First-principles data

Crystal; Symmetry; Functional; Remark; Result
CoDySi; Pnma, #62; DFT-r2SCAN; 4f moments left out; "saturation magnetization 0.00 T; magnitude of the spin polarisation of the Fermi-level density of states 0.0 %; magnetic energy difference ΔE = E_other − EFM (lowest-energy other order) -31 meV per magnetic atom"
Ca3NdNi4; R-3m; DFT-r2SCAN; "4f moments left out; the magnetic order is undecided"; "saturation magnetization 0.00 T; magnitude of the spin polarisation of the Fermi-level density of states 0.0 %"